{"formula": "gaseous ReO2Cl2", "case": "name: dichlorodioxorhenium", "xc": "B2GP-PLYP-D3(BJ)//ωB97X-D3(BJ)", "remark": "not checked against measurements", "vertical ionization energy [eV]": 8.92, "adiabatic ionization energy [eV]": 8.57, "vertical electron affinity [eV]": 2.30, "adiabatic electron affinity [eV]": 2.75, "anion vertical detachment energy [eV]": 3.02}
{"formula": "gaseous RuCl(OH)", "case": "name: chloro(hydroxo)ruthenium", "xc": "CCSD(T)//ωB97X-D3(BJ)", "remark": "not checked against measurements", "vertical ionization energy [eV]": 9.66, "adiabatic ionization energy [eV]": 9.24, "vertical electron affinity [eV]": 1.99, "adiabatic electron affinity [eV]": 2.11, "anion vertical detachment energy [eV]": 2.19}